Within r2SCAN molecular dynamics, the recoil ejection of SF2 from the surface of MoS2 monolayer with 1.4 added F atoms/nm² (individual trajectory after a 2.554 eV surface-normal kick toward the vacuum on SF2 as a whole, linked to the slab by 3 S–Mo bonds, its S located 1.35 Å below the uppermost atom, 1.40 nm² cell at 0 K) (remark: may be off, as the trajectory didn't conserve energy well) is found to have a spin magnetic moment within the atom-centered spheres of the SF2 at 24.39 fs into the trajectory of 0.00 Bohr magnetons, a spin magnetic moment within the atom-centered spheres of the SF2 at 83.23 fs into the trajectory of 0.02 Bohr magnetons, a spin magnetic moment within the atom-centered spheres of the SF2 at 151.88 fs into the trajectory of 0.00 Bohr magnetons and a spin magnetic moment within the atom-centered spheres of the SF2 at 204.19 fs into the trajectory of 0.00 Bohr magnetons.